1. H-covered GaN(000-1), neutral S atom on N's site, H on three top atoms in four, 1.05 nm² cell: r2SCAN+rVV10 (remark: this method missed its lab check; includes a rearrangement of the surface; its electronic state is in doubt; other bonds change too; the polar slab has an unscreened field) segregation energy from the fifth atomic layer to a covered site in the top atomic layer (negative if favorable) -1.66 eV